First-principles data

Within HSE06 on r2SCAN geometries, an O vacancy holding one H (charge 0; as H on metal; the missing O was bonded to 2 In, 1 Ga and 1 Zn; nearest metals Zn at 2.0 Å, Ga at 2.2 Å, In at 2.6 Å, In at 2.9 Å and Ga at 3.2 Å) in a-InGaZnO4 (low density, 4.75 g/cc) (remark: not checked against measurements; a learned potential made the glass; this form is never the stable one in HSE06) is found to have a root-mean-square width of the entire electron spin resonance spectrum arising from indium, gallium and hydrogen hyperfine interactions of 744.3 mT, an RMS field spread σ_B of the whole In, Ga and H EPR hyperfine pattern about its center of gravity (largest single-nucleus contribution excluded) of 32.2 mT and a PR_spin (fraction of cell, ≈170 atoms) of 0.019.